Calculated properties

[r2SCAN] lithiotantite (LiTa3O8), (001) face: VBM depth below vacuum = 8.93 eV
[r2SCAN] CuGa2Te4 (I-4), (100) surface: VBM depth below vacuum = 4.50 eV
[r2SCAN] thortveitite-type Mg2As2O7(110) surface: VBM depth below vacuum = 7.99 eV
[r2SCAN+D4] Te2SO7(010) surface (Pmn21): VBM depth below vacuum = 8.56 eV
[r2SCAN+rVV10] CsI3(010) surface (Pnma): VBM depth below vacuum = 5.91 eV
[r2SCAN] Hg3BeSe4(001) surface (I-42m): VBM depth below vacuum = 5.52 eV
[r2SCAN] Ba7VO2(O2)7 (Cm), (010) surface: VBM depth below vacuum = 4.46 eV
[r2SCAN+rVV10] KAlTe2(110) surface (I4/mcm): VBM depth below vacuum = 3.40 eV
[PBEsol] CaTi2O5(001) surface (Pmmn): VBM depth below vacuum = 5.54 eV
[r2SCAN] CdAlSbTe(11-20) surface (R3m): VBM depth below vacuum = 5.30 eV
[r2SCAN] Na2MoO4(100) surface (Fd-3m): VBM depth below vacuum = 6.70 eV
[r2SCAN+rVV10] Tl2ZnGeTe4(110) surface (I-42m): VBM depth below vacuum = 4.50 eV